DFT results

Within DFT-r2SCAN, Hg substituting for In (site 2 of 3) in Cu4In3Sn in Pmm2 (1 in 12) is found to have a density of states within about 0.4 eV of the Fermi energy of 0.299 states/eV per atom.

Sr substituting for Ba in BaMg2AuAg in I4mm (1 in 5) was studied in DFT-HSE06, where its density of states within about 0.4 eV of the Fermi energy equals 0.453 states/eV per atom.

La2Fe4AsPN2 in Amm2 was studied in N12-SX, where its net spin moment equals 1.26 μ_B/atom.

Within AM05, perovskite strontium hafnium sulfide is found to have a calculated largest spacing between adjacent energy levels near the Fermi level of 1.354 eV and a calculated E_gap (HOMO-LUMO) of 1.354 eV.

Ta5Se8 in C2/m, No. 12 was studied in HSE12s, where its density of states within about 0.4 eV of the Fermi energy equals 0.374 states/eV per atom.

Within DFT-HSE06, the (110) surface of TaCo in Cmcm (4.2 Å film) is found to have a density of states within about 0.2 eV of the Fermi energy of 0.573 states/eV per atom.

Within DFT (LDA), a (11-20)-oriented InSn surface in P-6m2, No. 187 (9.7-Å-thick slab) (remark: doubtful: it includes the strain energy of another functional's geometry) is found to have a surface energy per unit area of 0.60 J/m^2.

a (001)-oriented Nb8Pd surface in Fmmm, No. 69 (13.7-Å-thick slab) was studied in DFT-PBEsol, where its density of states within about 0.2 eV of the Fermi energy equals 1.135 states/eV per atom.

The (010) surface of ScBiSe3 in P21/m (5.9 Å film) was studied in WC (remark: doubtful: it includes the strain energy of another functional's geometry), where its surface energy per unit area equals 0.67 J/m^2.

a (010)-oriented ZnAl3 surface in C2/m, No. 12 (4.2-Å-thick slab) was studied in PET-OMat-S (machine-learned potential), where its surface energy per unit area equals 0.91 J/m^2.

a (010)-oriented IrCo5 surface in Cm, No. 8 (3.8-Å-thick slab) was studied in DFT-HSE06, where its density of states within about 0.2 eV of the Fermi energy equals 0.189 states/eV per atom, its spin polarisation near the Fermi level equals 0.46 % and its max. atomic spin moment m_s equals 2.294 μB.

Within DFT-HSE06, As substituting for Si (6-fold site) in Zr2Ni12Si7 in P-3 (1 in 14) is found to have a density of states within about 0.4 eV of the Fermi energy of 0.359 states/eV per atom.

CrRuIrGa in F-43m, No. 216 was studied in PBEsol+DMFT (remark: not the ground state), where its largest long-lived d-shell local moment in the paramagnetic state equals 2.436 μB and its largest equal-time local magnetic moment of any d shell equals 2.861 μB.

Within DFT-HSE06, a (110)-oriented ordered ScAs0.5Sb0.5 surface in P4/mmm, No. 123 (11.2-Å-thick slab) is found to have an E_vac − E_VBM of 4.56 eV.

A zinc atom occupying a manganese lattice site in MnFeAs in F-43m, No. 216 (substitution level 1/8) was studied in DFT-PBEsol (remark: doubtful), where its density of states within about 0.4 eV of the Fermi energy equals 0.663 states/eV per atom, its spin polarisation near the Fermi level equals 81.00 %, its total magnetization of the cell equals 11 μB and its max. atomic spin moment m_s equals 2.334 μB.

Within BEEF-vdW, a (110)-oriented film of Sc3Ru2Co (t_film ≈ 9 Å, surface ∥ parent {110}_cubic, outermost Co → Mg) is found to have a work function Φ of 4.18 eV.

Within DFT-PBEsol, Ca3PdIn3Ge2 in P31m, No. 157 is found to have a density of states within about 0.4 eV of the Fermi energy of 0.336 states/eV per atom.

Within DFT-HSE06, CsTiSeS2 in P-1 is found to have an average electron effective mass of 1.18 m_0.

Au substituting for Cu (site 1 of 2) in Sc4CoCu3 in P4/mmm (1 in 12) was studied in DFT-r2SCAN, where its density of states within about 0.4 eV of the Fermi energy equals 0.661 states/eV per atom, its spin polarisation near the Fermi level equals 2.94 % and its max. atomic spin moment m_s equals 1.308 μB.

a (101)-oriented TaNb2Mo3 surface in P4/mmm, No. 123 (12.1-Å-thick slab) was studied in DFT-r2SCAN, where its density of states within about 0.2 eV of the Fermi energy equals 0.847 states/eV per atom.

A neutral arsenic vacancy (site 3 of 4) in In3Al4As4Sb3 in P1, No. 1 (42-atom host supercell, chemical potentials taken from the elemental phases) was studied in DFT-r2SCAN (remark: doubtful), where its formation enthalpy equals 3.00 eV.

A neutral lithium vacancy in LiMgCl2Br in P21/m, No. 11 (30-atom host supercell) was studied in DD-r²SCANH, where its total magnetization of the cell equals 1 μB.

RaAg2SnSe4 in I222, No. 23 was studied in HISS, where its calculated lowest direct bandgap equals 1.867 eV and its m_h* (harmonic average over directions) equals 0.398 m_0.

CaCuO2 in Cmmm, No. 65 was studied in r²SCAN+rVV10, where its formation energy per atom equals -1.95 eV atom⁻¹.

a (11-20)-oriented Ba6Pd2Zn surface in P-31m, No. 162 (11.8-Å-thick slab) was studied in DFT-HSE06 (remark: doubtful: it includes the strain energy of another functional's geometry), where its surface energy per unit area equals 0.44 J/m^2.

Within DFT-r2SCAN, VMoC in Pca21 is found to have a unit-cell parameter a of 5.911 Å, a lattice constant b of 4.598 Å and a lattice constant c of 5.115 Å.

A neutral copper vacancy in Ti6MoCu in I4/mmm, No. 139 (32-atom host supercell) was studied in DFT-HSE06, where its density of states within about 0.4 eV of the Fermi energy equals 0.927 states/eV per atom.

BaCuAs in P213, No. 198 was studied in DFT-PBEsol, where its calculated band gap E_g equals 0.72 eV.

Within DFT-PBEsol, a (10-10)-oriented ZrRh3Ge2 surface in P63/mmc, No. 194 (11.0-Å-thick slab) is found to have a work function Φ of 4.67 eV.

a (110)-oriented HfPd2In surface in P4/mmm, No. 123 (7.1-Å-thick slab) was studied in DFT-r2SCAN, where its work function Φ equals 4.33 eV.

Sc2RuIrZn2 in Pm, No. 6 was studied in PBEsol+DMFT, where its largest long-lived d-shell local moment in the paramagnetic state equals 0.067 μB, its largest equal-time local magnetic moment of any d shell equals 1.420 μB and its quasiparticle mass enhancement equals 1.053.

A cadmium atom occupying a gallium lattice site (site 6 of 6) in Ga3PAsSb in Pm, No. 6 (substitution level 1/12) was studied in MS2 (remark: doubtful: it includes the strain energy of another functional's geometry), where its energy of substitution equals 0.98 eV.